Computed values

| Formula | System | Functional | Remark | ΔBE_initial(F 1s) vs. F bonded to W in WF₆(g) [eV] |
|---|---|---|---|---|
| 4H-SiC(0001), with one OH on each top Si atom | F atom (in F5W; bonded to W; accepting an H bond from O; one of 4 alike) of the adsorbed product of the step O-H* + WF6 → O-WF5* + HF, coverage 1.02 per nm² | r2SCAN ΔSCF on r2SCAN+rVV10 geometries | not checked against measurements; an idealized termination; the product may have lower forms | -1.12 |